Computed values

| Compound | Case | Method | Remark | Orders of magnitude by which uptake on Mo(110) is faster than on Si3N4 at 250 °C | Orders of magnitude by which uptake on Mo(110) is faster than on Si3N4 at 400 °C |
|---|---|---|---|---|---|
| clean Mo(110) vs. a-Si3N4, σ(NH2) = 4.3 nm⁻², σ(NH) = 4.3 nm⁻² | initial uptake of MoCl5 after the inhibitor benzenethiol (100 Pa; a full layer wherever it stays), gas-phase precursor at a pressure of 10 Pa | transition-state theory on r2SCAN+rVV10 (no better than guessing on published processes) | this method missed its lab check on sticking probabilities; first steps on ideal surfaces, not a film's selectivity; one patch of a glass that a learned potential made; the slab has a lower form; this approach missed its lab check on selectivity; uptake on Mo(110) may be too high; uptake on Si3N4 may be too high | 0.0 | 0.1 |